Calculated properties

When Sr₄Mg₂SbAs₃ (Cm, no. 8) is calculated with DFT-LDA (remark: doubtful: it includes the strain energy of another functional's geometry), the energy relative to the composition-weighted average of Sr₂MgSb₂ and Sr₂MgAs₂ in their Cmc21 forms is 2.725 meV per atom.